Calculated properties

When the gas-phase reaction Zr(OMe)4(NMe3) → Zr(OMe)4 + NMe3 is calculated with a collision-limit estimate on r2SCAN-D4//PBE0-D3(BJ) (remark: not checked against measurements), the log10(k∞,max/s⁻¹) at 200 °C is 10.4, the log10(k∞,max/s⁻¹) at 300 °C is 11.7 and the log10(k∞,max/s⁻¹) at 400 °C is 12.6.

When the gas-phase reaction Cr(CO)5(NH3) → Cr(CO)5 + NH3 is calculated with a collision-limit estimate on ωB97M(2)//PBE0-D3(BJ) (remark: not checked against measurements), the log10(k∞,max/s⁻¹) at 200 °C is 2.6, the log10(k∞,max/s⁻¹) at 300 °C is 5.2 and the log10(k∞,max/s⁻¹) at 400 °C is 6.9.

We ran a collision-limit estimate on r2SCAN-D4//PBE0-D3(BJ) on the gas-phase reaction TaCl5(NCMe) → TaCl5 + MeCN (NCMe: acetonitrile) (remark: not checked against measurements) and found that its log10(k∞,max/s⁻¹) at 200 °C is 8.9, its log10(k∞,max/s⁻¹) at 300 °C is 10.4 and its log10(k∞,max/s⁻¹) at 400 °C is 11.4.

When the gas-phase reaction WOCl4(NH3) → WOCl4 + NH3 is calculated with a collision-limit estimate on ωB97M(2)//PBE0-D3(BJ) (remark: not checked against measurements), the log10(k∞,max/s⁻¹) at 200 °C is 6.4, the log10(k∞,max/s⁻¹) at 300 °C is 8.2 and the log10(k∞,max/s⁻¹) at 400 °C is 9.5.

We ran a collision-limit estimate on ωB97M(2)//PBE0-D3(BJ) on the gas-phase reaction [La(NHMe)3]2 → 2 La(NHMe)3 (remark: not checked against measurements) and found that its log10(k∞,max/s⁻¹) at 300 °C is -0.4 and its log10(k∞,max/s⁻¹) at 400 °C is 2.4.

We ran a collision-limit estimate on CCSD(T)//PBE0-D3(BJ) on the gas-phase reaction RuI4 → RuI3 + I (remark: not checked against measurements; the program warned about an electronic state) and found that its log10(k∞,max/s⁻¹) at 200 °C is -0.4, its log10(k∞,max/s⁻¹) at 300 °C is 2.9 and its log10(k∞,max/s⁻¹) at 400 °C is 5.2.

When the gas-phase reaction NiF → Ni + F is calculated with a collision-limit estimate on CCSD(T)//PBE0-D3(BJ) (remark: not checked against measurements; a ground state's spin is unsure; a large T1 diagnostic; the program warned about an electronic state), the log10(k∞,max/s⁻¹) at 200 °C is -29.6, the log10(k∞,max/s⁻¹) at 300 °C is -21.8 and the log10(k∞,max/s⁻¹) at 400 °C is -16.3.

We ran a collision-limit estimate on PBE0-D3(BJ) on the gas-phase reaction ZrF(OMe)3 → ZrF(OMe)2 + OMe (remark: not checked against measurements) and found that its log10(k∞,max/s⁻¹) at 200 °C is -30.7, its log10(k∞,max/s⁻¹) at 300 °C is -21.9 and its log10(k∞,max/s⁻¹) at 400 °C is -15.7.

We ran a collision-limit estimate on ωB97M-V//PBE0-D3(BJ) on the gas-phase reaction Ca(C5Me5)2 → Ca(C5Me5) + C5Me5 (remark: not checked against measurements) and found that its log10(k∞,max/s⁻¹) at 200 °C is -20.4, its log10(k∞,max/s⁻¹) at 300 °C is -13.5 and its log10(k∞,max/s⁻¹) at 400 °C is -8.6.

When the gas-phase reaction Ti(NiPr2)(OMe)3 → Ti(OMe)3 + NiPr2 is calculated with a collision-limit estimate on ωB97M-V//PBE0-D3(BJ) (remark: not checked against measurements; unsure, as CCSD(T) disagrees), the log10(k∞,max/s⁻¹) at 200 °C is -9.9, the log10(k∞,max/s⁻¹) at 300 °C is -4.6 and the log10(k∞,max/s⁻¹) at 400 °C is -0.8.

When the gas-phase reaction WCl5(NH3) → WCl5 + NH3 is calculated with a collision-limit estimate on r2SCAN-D4//PBE0-D3(BJ) (remark: not checked against measurements; spin-orbit coupling is treated only roughly), the log10(k∞,max/s⁻¹) at 200 °C is 5.2, the log10(k∞,max/s⁻¹) at 300 °C is 7.3 and the log10(k∞,max/s⁻¹) at 400 °C is 8.8.

We ran a collision-limit estimate on PBE0-D3(BJ) on the gas-phase reaction LaCp2(OiPr) → LaCp2 + OiPr (remark: not checked against measurements) and found that its log10(k∞,max/s⁻¹) at 200 °C is -31.2, its log10(k∞,max/s⁻¹) at 300 °C is -22.4 and its log10(k∞,max/s⁻¹) at 400 °C is -16.2.

When the gas-phase reaction Y(OMe)3 → Y(OMe)2 + OMe is calculated with a collision-limit estimate on ωB97M(2)//PBE0-D3(BJ) (remark: not checked against measurements), the log10(k∞,max/s⁻¹) at 200 °C is -31.6, the log10(k∞,max/s⁻¹) at 300 °C is -22.8 and the log10(k∞,max/s⁻¹) at 400 °C is -16.7.

When the gas-phase reaction Sc(SiH3)Cl2 → ScCl2 + SiH3 is calculated with a collision-limit estimate on ωB97M(2)//PBE0-D3(BJ) (remark: not checked against measurements), the log10(k∞,max/s⁻¹) at 400 °C is -0.2.

When the gas-phase reaction Ni(PF3)3 → Ni(PF3)2 + PF3 is calculated with a collision-limit estimate on ωB97M-V//PBE0-D3(BJ) (remark: not checked against measurements), the log10(k∞,max/s⁻¹) at 200 °C is 3.3, the log10(k∞,max/s⁻¹) at 300 °C is 6.0 and the log10(k∞,max/s⁻¹) at 400 °C is 7.9.

When the gas-phase reaction Ti(OH)(OMe)3 → Ti(OMe)3 + OH is calculated with a collision-limit estimate on CCSD(T)//PBE0-D3(BJ) (remark: not checked against measurements), the log10(k∞,max/s⁻¹) at 200 °C is -30.4, the log10(k∞,max/s⁻¹) at 300 °C is -21.9 and the log10(k∞,max/s⁻¹) at 400 °C is -16.0.